DFT results

[r²SCAN] hexagonal Ta5N6 [P63/mcm], C at a vacancy trap on the N sublattice, C adjacent to 5 Ta and 1 N, including the cost of creating the vacancy, CH4 as C source with H2 as by-product, elemental reservoir for the removed N (remark: not checked against measurements; the real crystal is probably full of vacancies, unlike this ideal one): solution energy (without zero-point energy) = 2.37 eV, solution energy (with zero-point energy) = 1.83 eV
[HSE] free-standing h-BN monolayer with an Ni adatom (remark: the spin is unsure; such sites, shapes and spins missed their lab check): net spin moment (charge 0) = 2 μB
[HSE] wurtzite gallium(III) nitride, B–Fe defect pair (BGa–FeGa), charge 0, spin 5/2, about C1 symmetry, nucleus: Ga with 4 N at 1.94 to 1.95 Å, 3.22 Å from the atom with the most spin (remark: the isotropic part lacks core polarization): principal ⁶⁹Ga hyperfine value (smallest in size) = 5.43 MHz, principal ⁶⁹Ga hyperfine value (middle in size) = 6.19 MHz, principal ⁶⁹Ga hyperfine value (largest in size) = 8.80 MHz
[r2SCAN+rVV10//rev-vdW-DF2] elementary step SiH3N(CH3)2* → N(CH3)2* + SiH3* on the Si-terminated C54-TiSi2(111) slab bearing 4.4 CH3CH(CH3)O species per nm², in-plane cell area 1.36 nm² (remark: the same calculation in rev-vdW-DF2 missed its lab check on clean surfaces' barriers; the surface itself rearranges; the layer rearranges into a lower form than its reference; an adsorbed state may be short-lived; it may split as it lands; the layer has a lower arrangement that the search missed; counts from the reactant's rearranged layer; the top may be too high, as its layer is in a higher form than the reactant's; the search may have missed a lower arrangement of the layer): activation barrier from the adsorbed reactant = 2.97 eV